crystal & space group & method & L* (CIELAB colour) & CIELAB a* (+ red, − green) & color parameter b* & C* \\
\hline
Sc3HfC2Se2 & P3m1 & r²SCAN & 70 & -1 & 4 & 4 \\